Computed values

At the r2SCAN meta-GGA level, tetragonal Ba2Ge3Hf2O12 [I41/acd] shows a calculated band gap of 3.55 eV.

At the r2SCAN+rVV10 level, the (110) surface of Bi2O3 [Iba2] shows an ionization energy of 5.18 eV.

According to r2SCAN+rVV10, tetragonal CdHg2Te4Zn [P-42m] has a net magnetic moment of 0.00 μB/atom.

According to r2SCAN meta-GGA, cubic Bi3O12Y5 [I213] has a bulk modulus of 133 GPa.